r²SCAN + spin-orbit coupling run on Nb2Fe3Ir (R-3m, rhombohedral) finished: magnetocrystalline anisotropy K = -0.84 MJ/m³, MCA energy = -0.15 meV per magnetic atom
r²SCAN + spin-orbit coupling run on Sr3Ti2VO8 (P-3m1) finished: magnetocrystalline anisotropy K = 0.0073 MJ/m³, MCA energy = 0.0090 meV per magnetic atom
r²SCAN + spin-orbit coupling run on Hf2Fe3Zn (P6_3/mmc, hexagonal) finished: magnetocrystalline anisotropy K = 2.24 MJ/m³, MCA energy = 0.41 meV per magnetic atom
r²SCAN + spin-orbit coupling run on Ca3YNi8 (R3m, rhombohedral) finished: magnetocrystalline anisotropy K = 0.0049 MJ/m³, MCA energy = 0.0007 meV per magnetic atom
r²SCAN + spin-orbit coupling run on CoPd2 (C2/m, monoclinic) finished: magnetocrystalline anisotropy K = 0.34 MJ/m³, MCA energy = 0.087 meV per magnetic atom, anisotropy field = 1.1 T, dimensionless magnetic hardness (κ) = 0.85, upper bound on (BH)_max = 118 kJ/m³
r²SCAN + spin-orbit coupling run on Co2Ni2Pt (C2/m, monoclinic) finished: magnetocrystalline anisotropy K = 0.70 MJ/m³, MCA energy = 0.064 meV per magnetic atom, anisotropy field = 1.6 T, dimensionless magnetic hardness (κ) = 0.83, upper bound on (BH)_max = 255 kJ/m³
r²SCAN + spin-orbit coupling run on RbMnGaF6 (P312, trigonal) finished: magnetocrystalline anisotropy K = -0.0086 MJ/m³, MCA energy = -0.0082 meV per magnetic atom
r²SCAN + spin-orbit coupling run on FeNi6Rh2 (C2/m, monoclinic) finished: magnetocrystalline anisotropy K = 0.27 MJ/m³, MCA energy = 0.025 meV per magnetic atom, anisotropy field = 0.63 T, dimensionless magnetic hardness (κ) = 0.55, upper bound on (BH)_max = 223 kJ/m³
r²SCAN + spin-orbit coupling run on Zr3Fe8Ga (P3m1, trigonal) finished: magnetocrystalline anisotropy K = 0.16 MJ/m³, MCA energy = 0.021 meV per magnetic atom
r²SCAN + spin-orbit coupling run on FeCo14Ga (Cmmm, orthorhombic) finished: magnetocrystalline anisotropy K = 0.087 MJ/m³, MCA energy = 0.0065 meV per magnetic atom, anisotropy field = 0.12 T, upper bound on (BH)_max = 164 kJ/m³
r²SCAN + spin-orbit coupling run on ZrTiFe (Imma) finished: magnetocrystalline anisotropy K = 0.024 MJ/m³, MCA energy = 0.0077 meV per magnetic atom
r²SCAN + spin-orbit coupling run on MnCu5 (C2/m, monoclinic) finished: magnetocrystalline anisotropy K = 0.073 MJ/m³, MCA energy = 0.033 meV per magnetic atom, anisotropy field = 0.28 T, dimensionless magnetic hardness (κ) = 0.46, upper bound on (BH)_max = 84 kJ/m³
r²SCAN + spin-orbit coupling run on C30H26MnN4O4S2 (P-1) finished: magnetocrystalline anisotropy K = 0.0051 MJ/m³
r²SCAN + spin-orbit coupling run on CaCoSi2 (R-3m, rhombohedral) finished: magnetocrystalline anisotropy K = -0.41 MJ/m³, MCA energy = -0.18 meV per magnetic atom
r²SCAN + spin-orbit coupling run on ScCrMn (I2_12_12_1, orthorhombic) finished: magnetocrystalline anisotropy K = 0.055 MJ/m³, MCA energy = 0.0093 meV per magnetic atom
r²SCAN + spin-orbit coupling run on HfNbFe2 (P4/mmm) finished: magnetocrystalline anisotropy K = 0.16 MJ/m³, MCA energy = 0.031 meV per magnetic atom
r²SCAN + spin-orbit coupling run on Ni2Pt2Cu3 (C2/m, monoclinic) finished: magnetocrystalline anisotropy K = 1.89 MJ/m³, MCA energy = 0.51 meV per magnetic atom
r²SCAN + spin-orbit coupling run on MnPd9Ag2 (P4/mmm) finished: magnetocrystalline anisotropy K = -0.16 MJ/m³
r²SCAN + spin-orbit coupling run on MoCr2Ni9 (P4/mmm, tetragonal) finished: magnetocrystalline anisotropy K = 0.36 MJ/m³, MCA energy = 0.15 meV per magnetic atom, anisotropy field = 1.7 T, dimensionless magnetic hardness (κ) = 1.24, upper bound on (BH)_max = 59 kJ/m³
r²SCAN + spin-orbit coupling run on FeCoAs (P-62m, hexagonal) finished: magnetocrystalline anisotropy K = -0.063 MJ/m³, MCA energy = -0.015 meV per magnetic atom
r²SCAN + spin-orbit coupling run on PtCrGeO6 (P4_2nm, tetragonal) finished: magnetocrystalline anisotropy K = -0.27 MJ/m³, MCA energy = -0.15 meV per magnetic atom
r²SCAN + spin-orbit coupling run on Ti5Mn4Pt (P4/mmm, tetragonal) finished: magnetocrystalline anisotropy K = -0.17 MJ/m³, MCA energy = -0.073 meV per magnetic atom
r²SCAN + spin-orbit coupling run on Ti3FeRh2 (Cmmm) finished: magnetocrystalline anisotropy K = 0.10 MJ/m³, MCA energy = 0.055 meV per magnetic atom
r²SCAN + spin-orbit coupling run on MgVP2O7 (C2, monoclinic) finished: magnetocrystalline anisotropy K = 0.0089 MJ/m³, MCA energy = 0.0067 meV per magnetic atom